Simulation summary

crystal & space group & case & theory & remark & result \\
\hline
KBeF3 & Pm-3m & - & DFT-r2SCAN & - & enthalpy of formation -3.10 eV/atom \\
CaPb2I6 & R-3 & - & vdW-DF-cx & - & crystallographic density D$_{x}$ 5.45 g cm⁻³ \\
VMoB$_{4}$ & P2$_{1}$/m, No. 11 & - & DFT-r2SCAN & - & bulk modulus 293 GPa \\
K$_{2}$BeSnTe$_{4}$ & I$\bar{4}$2m, No. 121 & start: r²SCAN & GW (G0W0@r²SCAN) & - & calculated E$_{gap}$ 1.87 eV \\
Tl2Bi3O4Br3 & P4/mmm & - & DFT-HSE06 & - & calculated E$_{gap}$ 2.18 eV \\
U2Hf6N7 & Fm-3m & - & DFT-r2SCAN & - & crystallographic density D$_{x}$ 13.92 g cm⁻³; energy above the convex hull of competing phases 127 meV atom⁻¹; cohesion energy 7.14 eV/atom; electronic DOS g(E$_{F}$) 0.60 per eV per atom \\
UNTe & P4/nmm & - & DFT-r2SCAN & the magnetic order is undecided & largest local moment 1.13 μ_B; magnetization 0.18 T; abs(P(E$_{F}$)) 98 %; min(E$_{non}$-FM) − E$_{FM}$ 2.6 meV per magnetic atom \\
dimercury sulfate & P2/c, No. 13 & - & r²SCAN+rVV10 & - & net magnetization 0.00 Bohr magnetons per atom \\
KBi2 & Fd-3m & - & r²SCAN+rVV10 & - & enthalpy of formation -0.36 eV/atom \\
CsPdF6 & R-3 & - & r²SCAN+rVV10 & - & crystallographic density D$_{x}$ 4.55 g cm⁻³; energy above the convex hull of competing phases -18 meV atom⁻¹; cohesion energy 3.15 eV/atom; electronic DOS g(E$_{F}$) 0.70 per eV per atom \\
ThIrC6 & P6/mmm & - & r²SCAN+rVV10 & - & crystallographic density D$_{x}$ 8.60 g cm⁻³; energy above the convex hull of competing phases 78 meV atom⁻¹; cohesion energy 7.72 eV/atom; electronic DOS g(E$_{F}$) 0.35 per eV per atom \\
Fe2Co4GaSi & I41/amd & - & DFT-r2SCAN & - & enthalpy of formation -0.36 eV/atom \\
Li$_{3}$ScO$_{3}$ & Cm, No. 8 & - & DFT-r2SCAN & - & enthalpy of formation -2.67 eV/atom \\
Y$_{3}$Pd$_{2}$ & C2/m, No. 12 & - & DFT-r2SCAN & - & crystallographic density D$_{x}$ 6.43 g cm⁻³; energy above the convex hull of competing phases -1 meV atom⁻¹; cohesion energy 4.86 eV/atom; electronic DOS g(E$_{F}$) 0.71 per eV per atom \\
TiNbAl$_{6}$ & P4/mmm, No. 123 & - & DFT-r2SCAN & - & crystallographic density D$_{x}$ 4.00 g cm⁻³; energy above the convex hull of competing phases 7 meV atom⁻¹; cohesion energy 4.54 eV/atom; electronic DOS g(E$_{F}$) 0.26 per eV per atom \\
CoTi$_{2}$S$_{4}$ & Fd$\bar{3}$m, No. 227 & double counting: fixed, kelvin: 600 & PBEsol+DMFT at 600 K with a fixed double counting, paramagnetic & - & E$_{g}$ (DMFT, paramagnetic) 0.0 eV; effective mass enhancement from dynamical mean-field theory 3.0; DMFT-calculated electronic heat capacity coefficient per f.u. 64.2 mJ/(mol K²); max. long-lived local moment m$_{z}$ (DMFT, PM phase) 1.3 μ_B; largest equal-time local moment along one axis in DMFT 1.77 μ_B \\
Nb3I8 & P3m1 & - & r²SCAN+D4 & - & reaction energy for release of solid iodine 0.90 eV per I atom \\
SiH2F2·H2O & P21 & - & r²SCAN+D4 & - & enthalpy of formation -1.43 eV/atom \\
CsAu$_{2}$As & I4$_{1}$/amd, No. 141 & - & DFT-HSE06 & - & calculated E$_{gap}$ 1.89 eV \\
NaMn2SbSe & P4mm & - & DFT-r2SCAN & - & largest local moment 4.08 μ_B; magnetization 0.00 T; min(E$_{non}$-FM) − E$_{FM}$ -375 meV per magnetic atom \\
CaCe$_{2}$Os$_{3}$Si$_{3}$ & P4/nmm, No. 129 & - & DFT-r2SCAN & - & V/N 20.4 Å^3/atom \\
Sr$_{3}$In$_{2}$As$_{4}$ & Pnnm, No. 58 & - & DFT-r2SCAN & - & enthalpy of formation -1.06 eV/atom \\
RbAg$_{2}$VS$_{4}$ & Ama2, No. 40 & gap: HSE06, wavelength: 589, thickness: 500 & r²SCAN+rVV10 with independent particles and HSE06's gap, where absorption reaches 1 per μm & by direct transitions alone, 0.21 eV above the indirect gap & photon energy at which the absorption coefficient reaches 1 μm⁻¹ 2.11 eV \\
NaAg$_{2}$AlF$_{6}$ & Fm$\bar{3}$m, No. 225 & - & DFT-r2SCAN & - & V/N 12.3 Å^3/atom \\